Calculated properties

When Sr2Ca2SbBiO (space group I4mm) (+2% uniaxial strain along [001]) is calculated with BLYP, the strain energy per atom is 1.727 meV per atom and the applied uniaxial stress (σ > 0 for tension) is 0.936 GPa.
When germanium(IV) sulfide (space group I-42d) (at a pressure of 6 GPa) is calculated with r2SCAN, the lowest optical-branch frequency at the BZ center (negative for an imaginary mode) is 120.8 cm^-1 and the basal-plane (⊥ c) lattice thermal conductivity at room temperature is 5.809 W/mK.
When K2CdGeSe4 (space group I-4) is calculated with r2SCAN, the a is 7.570 Å, the c lattice constant is 8.586 Å, the density is 3.909 g/cc and the avg. NN distance r_NN is 2.653 Å.
When Ta4SnC2P (space group P-6m2) is calculated with HSE06, the electronic density of states near the Fermi level (within about 0.2 eV) is 0.320 states/eV per atom, the G_H is 115.8 GPa, the E_Hill is 295.1 GPa, the elastic constant C11 is 352.0 GPa, the elastic constant C12 is 113.5 GPa and the elastic constant C13 is 171.2 GPa.
When Ca2AuAs (space group Fm-3m) is calculated with MACE-MPA-0 (machine-learned potential) (remark: without LO-TO splitting), the highest-frequency Γ mode without LO–TO splitting is 167 cm^-1.
When MgCd4Te5 (space group I-4m2) (-1% biaxial strain in the (001) plane) is calculated with HSE06, the a is 4.584 Å, the c lattice constant is 33.09 Å, the density is 5.312 g/cc, the avg. NN distance r_NN is 2.822 Å, the minimum distance from Te to its nearest neighbors is 2.796 Å and the longest center-to-vertex distance in the Te coordination polyhedron is 2.838 Å.
We ran r2SCAN+rVV10 on Fe2P-type palladium silicide and found that its ΔH_f is -0.70 eV atom⁻¹. Measurements on Pd2Si (P-62m) find a formation enthalpy of -0.828 eV/atom (298 K).
When Ti2W2CN (space group I-4m2) is calculated with PBEsol, the resistivity–mean free path product in the basal plane is 13.11 10⁻¹⁶ Ω m², the c-axis resistivity–mean free path product is 20.53 10⁻¹⁶ Ω m², the VRH Poisson's ratio is 0.315, the aggregate compressional wave velocity V_P is 5.761 km/s, the polycrystalline shear wave velocity is 2.992 km/s and the Debye temperature from elastic constants is 432.3 K.